DFT results

[HSE06+D3(BJ)] ZrSn2S5Se [P3m1]: computed E_g (direct) = 1.866 eV
[optB88-vdW] monoclinic Pb6SeSTe4 [C2/m, monoclinic] (remark: doubtful): electron effective mass m* = 0.14 m0
[r2SCAN] AgIrS2 [R3m]: hole conductivity effective mass (directional harmonic mean) = 0.893 m0
[r2SCAN+D3(BJ)] trigonal ZrHfS4 [P-3m1, trigonal], +2.25% (0001) biaxial strain, out-of-plane dimension fixed: strain energy per atom = 11.70 meV atom⁻¹, average in-plane stress (tensile positive) = 3.672 GPa
[r2SCAN] tetragonal Al2AsSb [I-42d, tetragonal], (001)-plane biaxial strain: +1.2%: strain energy per atom = 2.326 meV atom⁻¹, average in-plane stress (tensile positive) = 1.179 GPa
[PBEsol] rhombohedral LuCaS2 [R-3m, rhombohedral]: orientationally averaged ρλ figure of merit = 15.84 10⁻¹⁶ Ω m², basal-plane ρλ = 14.20 10⁻¹⁶ Ω m², c-axis resistivity–mean free path product = 20.61 10⁻¹⁶ Ω m², ν_H = 0.229, longitudinal wave speed c_L in a polycrystal = 5.239 km/s, polycrystalline transverse sound velocity = 3.107 km/s
[PBEsol] monoclinic Cd2MgBa3O6 [C2, monoclinic]: formation energy from the elements = -2.10 eV atom⁻¹
[GAM] Sr2NiCuP2 [P-6m2]: average DOS within approximately ±0.2 eV of the Fermi level = 0.413 states/eV per atom
[PET-MAD-S 1.6 (machine-learned potential)] orthorhombic Ge2Sn2Si3C [Amm2, orthorhombic]: bulk elastic modulus = 75 GPa
[HSE06] cubic HgBe3Te4 [P-43m, cubic], (110)-plane biaxial strain: -3%: computed bandgap = 1.53 eV
[CAM-B3LYP] GePb2Te3 [P-3m1]: V/N = 33.1 A^3/atom
[B1WC] tetragonal Cd4SSe2Te [P-4m2, tetragonal]: computed E_g (direct) = 1.239 eV
[HSE12s] rhombohedral InBP2 [R3m, rhombohedral], uniaxial strain ε = +2.4% along [1-100]: computed E_g (direct) = 0.682 eV
[PET-MAD-S 1.6 (machine-learned potential)] rhombohedral Cu3Rh2 [R-3m, rhombohedral] (remark: without LO-TO splitting): ω_max(Γ) = 238 cm^-1
[PBEsol] Cs2CuPbF6 [Fm-3m]: average DOS within approximately ±0.2 eV of the Fermi level = 0.365 states/eV per atom, spin polarisation near the Fermi level = -91.22 %, single-crystal elastic constant C11 = 54.95 GPa, single-crystal elastic constant C12 = 63.09 GPa, single-crystal elastic constant C44 = 20.17 GPa, largest local magnetic moment (spin contribution) = 0.689 μ_B
[r2SCAN] tetragonal Co6TiTa [P4/mmm, tetragonal]: formation energy from the elements = -0.08 eV atom⁻¹